Calculated properties

orthorhombic Al1 Ga1 K4 Li2 P4 in No. 23 (at 6 GPa) was studied in HSE06, where its maximum distance from Ga to its first-shell neighbors equals 2.389 Å and its relative volume variation equals -12.94 %.
In2Al2Ga2Te5Se in Cm (+1.5% uniaxial strain along [010]) was studied in HSE06+D3, where its maximum distance from Ga to its first-shell neighbors equals 2.699 Å and its mean lateral strain ε_lat equals -0.439 %.
orthorhombic Co3 Ga2 Ni3 in No. 47 was studied in PBEsol, where its maximum distance from Ga to its first-shell neighbors equals 2.538 Å.
Within r²SCAN, orthorhombic Cu1 Ga2 Hf1 in No. 63 is found to have a maximum distance from Ga to its first-shell neighbors of 3.247 Å.
Within r²SCAN, triclinic Ga1 Nb2 O8 Sc1 in No. 2 (+1.5% biaxial strain in the (010) plane) is found to have a maximum distance from Ga to its first-shell neighbors of 2.119 Å and an out-of-plane strain ε_⊥ for the (010) orientation of -1.458 %.
orthorhombic Ca1 Ga1 Ir1 Sn1 in No. 36 (at 2 GPa) was studied in r²SCAN, where its maximum distance from Ga to its first-shell neighbors equals 3.215 Å and its relative volume variation equals -2.514 %.
Within PBEsol, orthorhombic Ga6 Mn1 Ni5 in No. 71 (remark: not the ground state) is found to have a maximum distance from Ga to its first-shell neighbors of 3.047 Å.
monoclinic Al2 As1 Ga1 In1 Sb3 in No. 6 (+2% biaxial strain in the (001) plane) was studied in r²SCAN, where its maximum distance from Ga to its first-shell neighbors equals 2.739 Å and its out-of-plane strain ε_⊥ for the (001) orientation equals -1.276 %.
Within r²SCAN, Ga2In2B2AsSb5 in Pmm2 is found to have a maximum distance from Ga to its first-shell neighbors of 2.636 Å.
monoclinic Al1 As5 Ga6 N2 in No. 8 (-1.2% uniaxial strain along [010]) was studied in HSE06, where its maximum distance from Ga to its first-shell neighbors equals 2.444 Å and its mean lateral strain ε_lat equals 0.291 %.
orthorhombic Ca2 Ga2 O5 in No. 46 was studied in r²SCAN, where its maximum distance from Ga to its first-shell neighbors equals 2.104 Å.
Within r²SCAN, monoclinic Al1 Ga4 Sb5 in No. 8 (+1.6% biaxial strain in the (11-20) plane) is found to have a maximum distance from Ga to its first-shell neighbors of 2.694 Å and an out-of-plane strain ε_⊥ for the (112̄0) orientation of -0.803 %.
Within PBEsol, orthorhombic Al1 As1 Ga1 P1 in No. 25 (+0.75% biaxial strain in the (100) plane) is found to have a maximum distance from Ga to its first-shell neighbors of 2.450 Å and an out-of-plane strain ε_⊥ for the (100) orientation of -0.430 %.
orthorhombic Au2 Ga1 Sn2 in No. 36 (-2.4% uniaxial strain along [010]) was studied in r²SCAN, where its maximum distance from Ga to its first-shell neighbors equals 2.768 Å and its mean lateral strain ε_lat equals 0.952 %.
orthorhombic Al2 Ga3 Zr3 in No. 47 (-0.75% biaxial strain in the (100) plane) was studied in r²SCAN, where its maximum distance from Ga to its first-shell neighbors equals 3.142 Å and its out-of-plane strain ε_⊥ for the (100) orientation equals 0.575 %.